Calculated properties

r2SCAN gives BaMg2Sn2 [P4/nmm] a CIE 1976 lightness of 77, a colour parameter a* of -1, a b* (CIELAB color) of 0.00 and a chroma in the CIE L*a*b* colour space of 1.
r2SCAN predicts that monoclinic PdPt<sub>2</sub>Ag<sub>6</sub> [C2/m, monoclinic] has a CIE 1976 lightness of 80, a colour parameter a* of -1, a b* (CIELAB color) of 1 and a chroma in the CIE L*a*b* colour space of 1.
r²SCAN+rVV10 gives ThAs [Fm-3m] a CIE 1976 lightness of 53, a colour parameter a* of 3, a b* (CIELAB color) of -12 and a chroma in the CIE L*a*b* colour space of 12.
r2SCAN gives orthorhombic ScPd<sub>8</sub>Sn<sub>2</sub> [Immm, orthorhombic] a CIE 1976 lightness of 79, a colour parameter a* of 3, a b* (CIELAB color) of 0.00 and a chroma in the CIE L*a*b* colour space of 3.
r²SCAN+rVV10 gives NdSb [Fm-3m] a CIE 1976 lightness of 68, a colour parameter a* of 0.00, a b* (CIELAB color) of 0.00 and a chroma in the CIE L*a*b* colour space of 1.
r2SCAN predicts that tetragonal CaMg<sub>9</sub>Au<sub>2</sub> [I4<sub>1</sub>/amd, tetragonal] has a CIE 1976 lightness of 90, a colour parameter a* of 1, a b* (CIELAB color) of 2 and a chroma in the CIE L*a*b* colour space of 2.
r2SCAN predicts that hexagonal ErPtIn [P-62m, hexagonal] has a CIE 1976 lightness of 75, a colour parameter a* of -1, a b* (CIELAB color) of -2 and a chroma in the CIE L*a*b* colour space of 2.
r2SCAN gives tetragonal Pt<sub>5</sub>CuAg<sub>2</sub> [I4/mmm, tetragonal] a CIE 1976 lightness of 86, a colour parameter a* of 0.00, a b* (CIELAB color) of 4 and a chroma in the CIE L*a*b* colour space of 4.
r2SCAN gives Zr3Ti [Imm2] a CIE 1976 lightness of 83, a colour parameter a* of 1, a b* (CIELAB color) of 2 and a chroma in the CIE L*a*b* colour space of 2.
r²SCAN+rVV10 predicts that trigonal thallous selenide [P-3m1, trigonal] has a CIE 1976 lightness of 72, a colour parameter a* of 4, a b* (CIELAB color) of -9 and a chroma in the CIE L*a*b* colour space of 10.
r2SCAN predicts that La2Pt3CuP4 [P-4m2] has a CIE 1976 lightness of 70, a colour parameter a* of 1, a b* (CIELAB color) of -5 and a chroma in the CIE L*a*b* colour space of 5.
r2SCAN predicts that tetragonal Sr<sub>2</sub>Pt<sub>4</sub>GaAl<sub>3</sub> [P-4m2, tetragonal] has a CIE 1976 lightness of 85, a colour parameter a* of -1, a b* (CIELAB color) of 8 and a chroma in the CIE L*a*b* colour space of 8.
r²SCAN+rVV10 gives orthorhombic AuSiTe [Pnma, orthorhombic] a CIE 1976 lightness of 68, a colour parameter a* of 4, a b* (CIELAB color) of 2 and a chroma in the CIE L*a*b* colour space of 5.
r²SCAN+rVV10 gives BaAg2Sb2 [P4/nmm] a CIE 1976 lightness of 69, a colour parameter a* of 0.00, a b* (CIELAB color) of -8 and a chroma in the CIE L*a*b* colour space of 8.
r2SCAN predicts that orthorhombic Cu<sub>6</sub>AlSn [Pmm2, orthorhombic] has a CIE 1976 lightness of 71, a colour parameter a* of 24, a b* (CIELAB color) of -11 and a chroma in the CIE L*a*b* colour space of 27.
r²SCAN+rVV10 gives monoclinic W<sub>2</sub>TeSe<sub>3</sub> [Pm, monoclinic] a CIE 1976 lightness of 64, a colour parameter a* of 3, a b* (CIELAB color) of -5 and a chroma in the CIE L*a*b* colour space of 6.
r2SCAN gives tetragonal Sr<sub>2</sub>LaPd<sub>2</sub> [P4/mbm, tetragonal] a CIE 1976 lightness of 75, a colour parameter a* of 3, a b* (CIELAB color) of 7 and a chroma in the CIE L*a*b* colour space of 7.
r2SCAN predicts that orthorhombic YPdSi<sub>2</sub> [Cmcm, orthorhombic] has a CIE 1976 lightness of 76, a colour parameter a* of -2, a b* (CIELAB color) of 5 and a chroma in the CIE L*a*b* colour space of 5.
r2SCAN gives monoclinic Zr<sub>3</sub>Zn<sub>2</sub>Al<sub>4</sub> [C2/m, monoclinic] a CIE 1976 lightness of 74, a colour parameter a* of 1, a b* (CIELAB color) of 4 and a chroma in the CIE L*a*b* colour space of 4.
r2SCAN predicts that orthorhombic Sr<sub>2</sub>NiSi<sub>3</sub> [Fmmm, orthorhombic] has a CIE 1976 lightness of 67, a colour parameter a* of 4, a b* (CIELAB color) of 2 and a chroma in the CIE L*a*b* colour space of 4.
r2SCAN gives Sc6RhCu2 [Immm] a CIE 1976 lightness of 80, a colour parameter a* of -2, a b* (CIELAB color) of 9 and a chroma in the CIE L*a*b* colour space of 10.
r2SCAN gives HfTaCAs [P63mc] a CIE 1976 lightness of 75, a colour parameter a* of 2, a b* (CIELAB color) of 9 and a chroma in the CIE L*a*b* colour space of 9.
r2SCAN gives orthorhombic ZrCr<sub>2</sub>CP [Cmcm, orthorhombic] a CIE 1976 lightness of 78, a colour parameter a* of 0.00, a b* (CIELAB color) of 3 and a chroma in the CIE L*a*b* colour space of 3.
r2SCAN predicts that Hf4Al2CN [P-3m1] has a CIE 1976 lightness of 73, a colour parameter a* of 1, a b* (CIELAB color) of -3 and a chroma in the CIE L*a*b* colour space of 3.